Computed values

Q: What does HSE06@PBE give for the (001) surface of LiInO2 (I41/amd) (4.6 Å film)?
A: The valence band maximum below the vacuum level is 6.31 eV.

Q: What does GGA-PBEsol give for a (100) slab of potassium gold germanide K3AuGe4 (Pmmn, orthorhombic) (13.1 Å slab)?
A: The valence band maximum below the vacuum level is 3.06 eV.